{"formula": "isolated neutral Fe–Ru atom pair", "case": "lowest-energy electronic solution found, head-on encounter, energy as E_CM", "xc": "scalar-relativistic r2SCAN", "remark": "not checked against measurements", "minimum interatomic separation R_min in a collision at 1000 eV [Å]": 0.599, "minimum interatomic separation R_min in a collision at 3000 eV [Å]": 0.4212}
{"formula": "isolated neutral H–C atom pair", "case": "lowest-energy electronic solution found, head-on encounter, energy as E_CM", "xc": "scalar-relativistic CCSD(T)", "remark": "not checked against measurements", "minimum interatomic separation R_min in a collision at 1 eV [Å]": 0.745, "minimum interatomic separation R_min in a collision at 3 eV [Å]": 0.698, "minimum interatomic separation R_min in a collision at 10 eV [Å]": 0.594, "minimum interatomic separation R_min in a collision at 30 eV [Å]": 0.456, "minimum interatomic separation R_min in a collision at 100 eV [Å]": 0.2848, "minimum interatomic separation R_min in a collision at 300 eV [Å]": 0.1495}
{"formula": "isolated neutral C–Ga atom pair", "case": "lowest-energy electronic solution found, head-on encounter, energy as E_CM", "xc": "scalar-relativistic ωB97M-V", "remark": "not checked against measurements", "minimum interatomic separation R_min in a collision at 1 eV [Å]": 1.454, "minimum interatomic separation R_min in a collision at 3 eV [Å]": 1.371, "minimum interatomic separation R_min in a collision at 10 eV [Å]": 1.204, "minimum interatomic separation R_min in a collision at 30 eV [Å]": 0.994, "minimum interatomic separation R_min in a collision at 100 eV [Å]": 0.739, "minimum interatomic separation R_min in a collision at 300 eV [Å]": 0.541}
{"formula": "isolated neutral Ar–Lu atom pair", "case": "lowest-energy electronic solution found, head-on encounter, energy as E_CM", "xc": "scalar-relativistic PBE0", "remark": "not checked against measurements", "minimum interatomic separation R_min in a collision at 1000 eV [Å]": 0.589, "minimum interatomic separation R_min in a collision at 3000 eV [Å]": 0.4189}
{"formula": "isolated neutral H–Nb atom pair", "case": "lowest-energy electronic solution found, head-on encounter, energy as E_CM", "xc": "scalar-relativistic r2SCAN", "remark": "not checked against measurements", "minimum interatomic separation R_min in a collision at 1 eV [Å]": 1.208, "minimum interatomic separation R_min in a collision at 3 eV [Å]": 1.122, "minimum interatomic separation R_min in a collision at 10 eV [Å]": 0.949, "minimum interatomic separation R_min in a collision at 30 eV [Å]": 0.743, "minimum interatomic separation R_min in a collision at 100 eV [Å]": 0.519, "minimum interatomic separation R_min in a collision at 300 eV [Å]": 0.3342}
{"formula": "an isolated pair of neutral O and Hf atoms", "case": "lowest electronic state found, head-on collision, by centre-of-mass energy", "xc": "scalar-relativistic MP2", "remark": "not checked against measurements; lacks spin-orbit coupling, which matters here", "minimum interatomic separation R_min in a collision at 1 eV [Å]": 1.286, "minimum interatomic separation R_min in a collision at 3 eV [Å]": 1.258, "minimum interatomic separation R_min in a collision at 10 eV [Å]": 1.183, "minimum interatomic separation R_min in a collision at 30 eV [Å]": 1.052, "minimum interatomic separation R_min in a collision at 100 eV [Å]": 0.856}
{"formula": "isolated neutral K–Cr atom pair", "case": "lowest-energy electronic solution found, head-on encounter, energy as E_CM", "xc": "scalar-relativistic CCSD(T)", "remark": "not checked against measurements", "minimum interatomic separation R_min in a collision at 10 eV [Å]": 1.534, "minimum interatomic separation R_min in a collision at 30 eV [Å]": 1.244, "minimum interatomic separation R_min in a collision at 100 eV [Å]": 0.933, "minimum interatomic separation R_min in a collision at 300 eV [Å]": 0.704, "minimum interatomic separation R_min in a collision at 1000 eV [Å]": 0.4838, "minimum interatomic separation R_min in a collision at 3000 eV [Å]": 0.3232}
{"formula": "isolated neutral Ne–Ta atom pair", "case": "lowest-energy electronic solution found, head-on encounter, energy as E_CM", "xc": "scalar-relativistic MP2", "remark": "not checked against measurements; lacks spin-orbit coupling, which matters here", "minimum interatomic separation R_min in a collision at 1 eV [Å]": 2.047, "minimum interatomic separation R_min in a collision at 3 eV [Å]": 1.753, "minimum interatomic separation R_min in a collision at 10 eV [Å]": 1.466, "minimum interatomic separation R_min in a collision at 30 eV [Å]": 1.213, "minimum interatomic separation R_min in a collision at 100 eV [Å]": 0.937, "minimum interatomic separation R_min in a collision at 300 eV [Å]": 0.714}
{"formula": "isolated neutral S–Mn atom pair", "case": "lowest-energy electronic solution found, head-on encounter, energy as E_CM", "xc": "scalar-relativistic Hartree-Fock", "remark": "not checked against measurements", "minimum interatomic separation R_min in a collision at 1 eV [Å]": 1.800, "minimum interatomic separation R_min in a collision at 3 eV [Å]": 1.673, "minimum interatomic separation R_min in a collision at 10 eV [Å]": 1.468, "minimum interatomic separation R_min in a collision at 30 eV [Å]": 1.199, "minimum interatomic separation R_min in a collision at 100 eV [Å]": 0.914, "minimum interatomic separation R_min in a collision at 300 eV [Å]": 0.695}
{"formula": "isolated neutral Fe–Br atom pair", "case": "lowest-energy electronic solution found, head-on encounter, energy as E_CM", "xc": "scalar-relativistic LDA", "remark": "not checked against measurements", "minimum interatomic separation R_min in a collision at 1000 eV [Å]": 0.564, "minimum interatomic separation R_min in a collision at 3000 eV [Å]": 0.3923}
{"formula": "isolated neutral Xe–Os atom pair", "case": "lowest-energy electronic solution found, head-on encounter, energy as E_CM", "xc": "scalar-relativistic CCSD(T)", "remark": "not checked against measurements; lacks spin-orbit coupling, which matters here", "minimum interatomic separation R_min in a collision at 1 eV [Å]": 2.497, "minimum interatomic separation R_min in a collision at 10 eV [Å]": 1.847, "minimum interatomic separation R_min in a collision at 30 eV [Å]": 1.578, "minimum interatomic separation R_min in a collision at 100 eV [Å]": 1.286}
{"formula": "an isolated pair of neutral Co and Ta atoms", "case": "lowest electronic state found, head-on collision, by centre-of-mass energy", "xc": "scalar-relativistic CCSD(T)", "remark": "not checked against measurements", "minimum interatomic separation R_min in a collision at 300 eV [Å]": 0.841}